Formula  Symmetry  Method  Result
rhombohedral CaSiH  R-3m, #166  DFT (r2SCAN)  phonon-limited resistivity at 300 K along the best direction in r2SCAN 65.24 μΩ cm; ratio of the highest to the lowest resistivity by direction in r2SCAN 3.84; phonon-limited resistivity at 77 K by Ziman's formula in r2SCAN 9.27 μΩ cm; rise of the phonon-limited resistivity with temperature at 300 K 0.45 % per K; Drude lifetime of the electrons at 300 K in r2SCAN 15.4 fs; plasma energy in r2SCAN 1.92 eV
ZrNi2Ga5  I4/mmm  DFT (r2SCAN)  phonon-limited resistivity at 300 K along the best direction in r2SCAN 18.28 μΩ cm; ratio of the highest to the lowest resistivity by direction in r2SCAN 1.68; phonon-limited resistivity at 77 K by Ziman's formula in r2SCAN 3.51 μΩ cm; rise of the phonon-limited resistivity with temperature at 300 K in r2SCAN 0.358 % per K; Drude lifetime of the electrons at 300 K in r2SCAN 12.0 fs; plasma energy in r2SCAN 4.39 eV
trigonal Ho2Cu2GaSi  P3m1, #156  DFT (r2SCAN)  phonon-limited resistivity at 300 K along the best direction in r2SCAN 40.09 μΩ cm; ratio of the highest to the lowest resistivity by direction in r2SCAN 2; phonon-limited resistivity at 77 K by Ziman's formula 9.64 μΩ cm; rise of the phonon-limited resistivity with temperature at 300 K in r2SCAN 0.349 % per K; Drude lifetime of the electrons at 300 K in r2SCAN 8.8 fs; plasma energy in r2SCAN 3.40 eV
HfTi2Os3  P4/mmm  DFT (r2SCAN)  phonon-limited resistivity at 300 K along the best direction in r2SCAN 4.75 μΩ cm; ratio of the highest to the lowest resistivity by direction in r2SCAN 1.02; phonon-limited resistivity at 77 K by Ziman's formula in r2SCAN 0.56 μΩ cm; rise of the phonon-limited resistivity with temperature at 300 K in r2SCAN 0.385 % per K; Drude lifetime of the electrons at 300 K 62.3 fs; plasma energy in r2SCAN 4.04 eV